DFT results

4H-SiC, Mg_Si-C_Si complex, 4H host, defect charge 0, C1 with pseudo-Cs symmetry | r2SCAN (remark: the ground state's spin is unsure) | bond length C-C (the shortest at the defect): 1.424 Å | net spin moment: 2 μB